[r2SCAN meta-GGA] Sc2InC (P63/mmc): net magnetic moment μ = 0.00 μB per atom
[r²SCAN+rVV10] AgAsGe (C2): net magnetic moment μ = 0.00 μB per atom
[r²SCAN+U] Mg3Se4O10Cl2 (C2/m): net magnetic moment μ = 0.00 μB per atom
[r²SCAN+rVV10] La3InSe6 (Cmc21): net magnetic moment μ = 0.00 μB per atom
[HSE06 hybrid DFT] lutetium magnesium sulfide (Lu2MgS4) (Fd-3m): net magnetic moment μ = 0.00 μB per atom
[HSE06 hybrid DFT] zinc titanium oxide (Zn3Ti2O7) (Cmc21): net magnetic moment μ = 0.00 μB per atom
[r²SCAN+U] CoGe2O6Sr (C2/c): net magnetic moment μ = 0.00 μB per atom
[r2SCAN meta-GGA] Mn5O8 (C2/m): net magnetic moment μ = 0.00 μB per atom
[r2SCAN meta-GGA] intermetallic AuInAl (F-43m): net magnetic moment μ = 0.00 μB per atom
[r²SCAN+rVV10] lithium magnesium hydride (Li2MgH4) (Pbam): net magnetic moment μ = 0.00 μB per atom
[r2SCAN meta-GGA] lanthanum platinum phosphide (La2Pt3P) (R-3m): net magnetic moment μ = 0.00 μB per atom
[r2SCAN meta-GGA] intermetallic Zr6PdBi2 (P-62m): net magnetic moment μ = 0.00 μB per atom
[r2SCAN meta-GGA] CuCo4InS8 (F-43m): net magnetic moment μ = 0.00 μB per atom
[r2SCAN meta-GGA] scandium tantalum nitride (ScTaN2) (R-3m): net magnetic moment μ = 0.00 μB per atom
[r2SCAN meta-GGA] yttrium iridium germanide (YIrGe2) (Immm): net magnetic moment μ = 0.00 μB per atom
[r2SCAN meta-GGA] cobalt beryllium boride (Co3Be2B) (Cmmm): net magnetic moment μ = 0.00 μB per atom
[HSE06+D3] As4CdGa4Se (R3m): net magnetic moment μ = 0.00 μB per atom
[r²SCAN+rVV10] spinel CdSe4Y2 (Fd-3m): net magnetic moment μ = 0.00 μB per atom
[r²SCAN+rVV10] CuGeLu3Se7 (P63): net magnetic moment μ = 0.00 μB per atom
[r²SCANh] ordered inverse spinel zinc orthotitanate: net magnetic moment μ = 0.00 μB per atom
[r²SCAN+rVV10] manganese nickel arsenide (MnNi5As) (P4/mmm): net magnetic moment μ = 0.70 μB per atom
[r²SCAN+U] CuMgO7P2 (P21/c): net magnetic moment μ = 0.00 μB per atom
[r2SCAN meta-GGA] magnesium zirconium nitride (MgZr2N) (R-3m): net magnetic moment μ = 0.00 μB per atom
[r2SCAN meta-GGA] potassium copper telluride (KCuTe2) (P4/nmm): net magnetic moment μ = 0.00 μB per atom
[r²SCANh] BLiO3Zn (Cc): net magnetic moment μ = 0.00 μB per atom
[HSE06 hybrid DFT] strontium hafnium oxide (Sr2Hf3O8) (C2/m): net magnetic moment μ = 0.00 μB per atom
[r2SCAN meta-GGA] InTe2 (Cmcm): net magnetic moment μ = 0.00 μB per atom
[r2SCAN meta-GGA] NOSn2Sr6 (Fm-3m): net magnetic moment μ = 0.00 μB per atom
[r2SCAN meta-GGA] intermetallic NiPdSn2 (P21/m): net magnetic moment μ = 0.00 μB per atom
[r²SCAN+rVV10] LaAsTe (Pnma): net magnetic moment μ = 0.00 μB per atom
[OFR2] iron cobalt germanide (Fe3Co4Ge) (P4/mmm): net magnetic moment μ = 1.86 μB per atom
[r²SCAN+rVV10] As3Ge2Mg2P (C2): net magnetic moment μ = 0.00 μB per atom